When a S_O center in sinoite (disilicon dinitride oxide) is calculated with r2SCAN, the d_NN(S–Si) at q = +1 is 2.15 Å, the off-center displacement of S (charge state +1) is 0.80 Å, the d_NN(S–Si) at q = 0 is 2.09 Å, the off-center displacement of S (charge state 0) is 0.76 Å, the d_NN(S–Si) at q = -2 is 2.21 Å and the off-center displacement of S (charge state -2) is 1.70 Å.